formula; symmetry; experiment; method; result
Ga₄Cu₃PtCa₂; P4̄m2; -; r2SCAN meta-GGA; "reflectance (450 nm) 65 %; reflectance (550 nm) 73 %; reflectance (633 nm) 75 %; reflectance (650 nm) 74 %"
Ga₇Zn₃; C2/m; -; r2SCAN meta-GGA; states at the Fermi level 0.33 per eV per atom
Zr2S3; C2/m; Zr2S3 (cubic): density = 4.29 g/cm³ (theoretical density); r2SCAN meta-GGA; "shear modulus 49.7 GPa; Young's modulus 125 GPa; Poisson ratio 0.25; density 4.51 g/cm³; hydrostatic bulk modulus 84.0 GPa; universal anisotropy index 0.70"
RuRhPt; I4mm; -; r2SCAN meta-GGA; "mean Bader charge (Ru) 0.30 e; mean Bader charge (Rh) 0.01 e; mean Bader charge (Pt) -0.31 e"
Mn₂ZnBaF₈; P2/m; -; r2SCAN+U; bulk modulus 54 GPa
Cr₂LiAsO₆; R3; -; r2SCAN+U; formation energy -2.07 eV per atom
In₄IrSr; Pmma; -; r2SCAN meta-GGA; "electrons per atom (filled shells, Ir 5d) 8.2; band centre from the Fermi level (filled shells, Ir 5d) -2.54 eV; electrons per atom (filled shells, In 5s) 1.2; band centre from the Fermi level (filled shells, In 5s) -5.60 eV; electrons per atom (filled shells, In 5p) 2.2; band centre from the Fermi level (filled shells, In 5p) -3.00 eV"
Ga₂Y₄N; I4/mmm; -; r2SCAN meta-GGA; "interband ε2 (3 eV) 11; interband ε2 (5 eV) 7.3"
Sc3Au4; I4/mmm; -; r2SCAN meta-GGA; "shear modulus 46.9 GPa; Young's modulus 123 GPa; Poisson ratio 0.31; density 11.4 g/cm³; hydrostatic bulk modulus 109 GPa; universal anisotropy index 0.93"
ZnCd₂AgF₈; P1̄; -; HSE06 hybrid DFT; computed band gap 2.87 eV
K2OsBr2Cl4; C2/m; -; HSE06 hybrid DFT; computed band gap 1.42 eV
Zr4AlC2Se; P-6m2; -; r2SCAN meta-GGA; "states at the Fermi level per eV per atom of its element (Zr 4d) 0.33; states at the Fermi level per eV per atom of its element (Al 3p) 0.13; states at the Fermi level per eV per atom of its element (C 2p) 0.023; states at the Fermi level per eV per atom of its element (Se 4p) 0.024"
Cu₄Pt₂Pd₅; C2/m; -; r2SCAN meta-GGA; "interband ε2 (3 eV) 11; interband ε2 (5 eV) 5.3"
Pb₃Cs₄F₁₀; I4/mmm; -; r2SCAN meta-GGA; formation energy -2.71 eV per atom
PuRb₂Br₆; P4/mnc; -; r2SCAN+rVV10; "energy above hull 0.0 meV/atom; cohesive energy 3.42 eV/atom; density 4.71 g/cm³; formation energy with spin-orbit coupling -1.847 eV/atom"
Mo₂HoSbO₉; C2/c; -; r2SCAN meta-GGA; "mean Bader basin volume (Ho) 12.7 Å³; mean Bader basin volume (Mo) 10.9 Å³; mean Bader basin volume (Sb) 22.3 Å³; mean Bader basin volume (O) 15.9 Å³"
BaRhGe3; I4mm; -; r2SCAN meta-GGA; "interband ε2 (0.5 eV) 73; interband ε2 (0.75 eV) 56; interband ε2 (1 eV) 43; interband ε2 (1.25 eV) 42; interband ε2 (1.5 eV) 21; interband ε2 (2 eV) 10"
NiZr₂Y; P4mm; -; r2SCAN meta-GGA; bulk modulus 83 GPa
LaCaB₅O₁₀; P2₁/c; -; r2SCAN shifted to the HSE06 gap; "refractive index at long wavelengths 1.69; electronic permittivity 2.85; refractive index at 589 nm 1.70; birefringence at long wavelengths 0.020; birefringence at 589 nm 0.020; Abbe number 85"
PbNbP₂O₈; C2/m; -; r2SCAN meta-GGA; "electrons per atom (filled shells, Pb 6s) 1.9; band centre from the valence band top (filled shells, Pb 6s) -7.64 eV; electrons per atom (filled shells, Pb 6p) 0.7; band centre from the valence band top (filled shells, Pb 6p) -6.03 eV; electrons per atom (filled shells, Nb 4d) 2.8; band centre from the valence band top (filled shells, Nb 4d) -5.15 eV"
C₈H₁₆CuIN₂; C222₁; -; r2SCAN+rVV10; volume 9.7 Å³ per atom
Y2Au3InAl4; P-4m2; -; r2SCAN meta-GGA; "shear modulus 41.8 GPa; Young's modulus 111 GPa; Poisson ratio 0.32; density 8.23 g/cm³; hydrostatic bulk modulus 103 GPa; universal anisotropy index 0.26"
Y₄BBr₆; Pbam; -; r2SCAN+rVV10; "field gradient Vzz (B) 0.11 ×10²¹ V/m²; field gradient's asymmetry (B) 0.75; quadrupole coupling size (B) 0.105 MHz; highest NQR line (B) 0.057 MHz"
Ni₈As₂P; C2/m; -; r2SCAN meta-GGA; "states at the Fermi level per eV per atom of its element (Ni 3d) 0.42; states at the Fermi level per eV per atom of its element (As 4s) 0.030; states at the Fermi level per eV per atom of its element (As 4p) 0.27; states at the Fermi level per eV per atom of its element (P 3p) 0.19"